{"compound": "intermediate II of the aqueous-phase hydrolysis of Si–O in Si(OSiH3)(OH)2–OSiH3 (SiO2 cluster)", "system": "6 further explicit waters, in pure water, associative path; at this point: adduct", "method": "ωB97M-V/SMD//B3LYP-D4", "Si-O Wiberg bond order (bond to the leaving group)": 0.36, "intrinsic atomic orbital charge on the central Si [e]": 1.88, "intrinsic atomic orbital charge on the leaving O [e]": -0.85}
{"compound": "first intermediate in the aqueous cleavage of the Si-O bond of Si(CF3)(OH)2-OSiH3 (a cluster model of a low-k film or a silane's monolayer) by HF with H3O⁺", "system": "3 further explicit waters, etchant at 1 mol/L, its parts already together, associative path; at this point: adduct", "method": "ωB97M-V/SMD//B3LYP-D4", "Si-O Wiberg bond order (bond to the leaving group)": 0.69, "intrinsic atomic orbital charge on the central Si [e]": 1.79, "intrinsic atomic orbital charge on the leaving O [e]": -1.02, "Si-F Wiberg bond order (new bond)": 0.47}
{"compound": "the first transition state in the aqueous cleavage of the Si-O bond of Si(OSiH3)3-OSiH3 (a cluster model of SiO2) by HF2⁻ with NH4⁺", "system": "3 further explicit waters, etchant at 1 mol/L, its parts already together, associative path; at this point: Si-F forms", "method": "ωB97M-V/SMD//B3LYP-D4", "Si-O Wiberg bond order (bond to the leaving group)": 0.69, "intrinsic atomic orbital charge on the central Si [e]": 1.89, "intrinsic atomic orbital charge on the leaving O [e]": -0.99, "Si-F Wiberg bond order (forming bond)": 0.20}
{"compound": "transition state 2 of the aqueous-phase SiF3-OSi(OH)3 + HF reaction (Si–O scission, cluster model of SiO2)", "system": "1 further explicit water, etchant at 1 mol/L, associative path; at this point: H transfer", "method": "ωB97M-V/SMD//B3LYP-D4", "Si-O Wiberg bond order (bond to the leaving group)": 0.49, "intrinsic atomic orbital charge on the central Si [e]": 2.08, "intrinsic atomic orbital charge on the leaving O [e]": -0.94}
{"compound": "the first intermediate in the aqueous cleavage of the Si-O bond of SiF3-OSiH3 (a cluster model of SiO2) by H2O2 (keeping its O-O bond)", "system": "3 further explicit waters, etchant at 1 mol/L, associative path; at this point: adduct", "method": "ωB97M-V/SMD//B3LYP-D4", "Si-O Wiberg bond order (bond to the leaving group)": 0.71, "intrinsic atomic orbital charge on the central Si [e]": 2.03, "intrinsic atomic orbital charge on the leaving O [e]": -1.02}
{"compound": "transition state 2 of the aqueous-phase Si(OH)3-OSi(OH)3 + HF reaction (Si–O scission, cluster model of SiO2)", "system": "4 further explicit waters, etchant at 1 mol/L, associative path; at this point: H transfer", "method": "ωB97M-V/SMD//B3LYP-D4", "Si-O Wiberg bond order (bond to the leaving group)": 0.40, "intrinsic atomic orbital charge on the central Si [e]": 1.93, "intrinsic atomic orbital charge on the leaving O [e]": -0.90}
{"compound": "the second transition state in the aqueous cleavage of the Si-O bond of Si(OH)2-O in the ring Si(OH)2O(SiH2O)4 (a cluster model of SiO2) by HF2⁻ with NH4⁺", "system": "3 further explicit waters, etchant at 1 mol/L, its parts already together, associative path; at this point: H transfer", "method": "ωB97M-V/SMD//B3LYP-D4", "Si-O Wiberg bond order (bond to the leaving group)": 0.41, "intrinsic atomic orbital charge on the central Si [e]": 1.90, "intrinsic atomic orbital charge on the leaving O [e]": -0.92}
{"compound": "intermediate in the aqueous cleavage of the Si-O bond of Si(OSiH3)2(NH2)-OSiH3 (a cluster model of silicon oxynitride) by H3PO4", "system": "3 further explicit waters, etchant at 1 mol/L, associative path; at this point: adduct", "method": "ωB97M-V/SMD//B3LYP-D4", "Si-O Wiberg bond order (bond to the leaving group)": 0.70, "intrinsic atomic orbital charge on the central Si [e]": 1.87, "intrinsic atomic orbital charge on the leaving O [e]": -1.02}
{"compound": "first transition state (TS1) for HF2⁻ attack on Si(OH)3-OSi(OSiH3)3 (a cluster representing SiO2) leading to Si–O bond rupture in water", "system": "3 further explicit waters, etchant at 1 mol/L, associative path; at this point: Si-F forms and H transfer", "method": "ωB97M-V/SMD//B3LYP-D4", "Si-O Wiberg bond order (bond to the leaving group)": 0.67, "intrinsic atomic orbital charge on the central Si [e]": 1.92, "intrinsic atomic orbital charge on the leaving O [e]": -1.01, "Si-F Wiberg bond order (forming bond)": 0.18}
{"compound": "third intermediate in the aqueous cleavage of the Si-O bond of Si(OH)3-OH by water (helped by NH3)", "system": "3 further explicit waters, etchant at 1 mol/L, associative path; at this point: adduct", "method": "ωB97M-V/SMD//B3LYP-D4", "Si-O Wiberg bond order (bond to the leaving group)": 0.43, "intrinsic atomic orbital charge on the central Si [e]": 1.88, "intrinsic atomic orbital charge on the leaving O [e]": -0.74}
{"compound": "intermediate in the aqueous cleavage of the Si-O bond of Si(CH3)(OH)2-OSi(OH)3 (a cluster model of a low-k organosilicate) by F⁻ with NH4⁺", "system": "3 further explicit waters, etchant at 1 mol/L, its parts already together, associative path; at this point: adduct", "method": "ωB97M-V/SMD//B3LYP-D4", "Si-O Wiberg bond order (bond to the leaving group)": 0.55, "intrinsic atomic orbital charge on the central Si [e]": 1.82, "intrinsic atomic orbital charge on the leaving O [e]": -1.03, "Si-F Wiberg bond order (new bond)": 0.44}
{"compound": "first transition state in the aqueous cleavage of the Si-O bond of Si(OH)3-OPO(OH)2 (a cluster model of phosphosilicate glass) by HF with HCl", "system": "3 further explicit waters, etchant at 1 mol/L, its parts already together, associative path; at this point: Si-F forms and H transfer", "method": "ωB97M-V/SMD//B3LYP-D4", "Si-O Wiberg bond order (bond to the leaving group)": 0.62, "intrinsic atomic orbital charge on the central Si [e]": 1.93, "intrinsic atomic orbital charge on the leaving O [e]": -0.97, "Si-F Wiberg bond order (forming bond)": 0.24}